Simulation summary

Within PET-MAD corrected by r²SCAN+U, by classical dynamics, RbLaF4 (R-3m) (element: F, temperature: 800, vacancies: 0) is found to have a log10 of F's tracer diffusion coefficient (or its upper limit) at 800 K in the perfect crystal, in dynamics under a potential corrected by DFT of -6.58 cm²/s and a log ionic conductivity of F (or its upper limit) at 800 K in the perfect crystal of -1.36 log₁₀ of S/cm.
Within r²SCAN+rVV10, Pt2AgCd(10-14) (R-3m) is found to have a surface energy of 1.25 J/m².
Within r²SCAN+rVV10, Ag2CdSiO4 (Pc) is found to have a formation energy of -1.51 eV per atom.
NaLaSe2 (C2/m) was studied in r²SCAN, where its density equals 4.67 g/cm³, its energy above competing phases equals 38 meV/atom and its cohesive energy equals 4.50 eV/atom.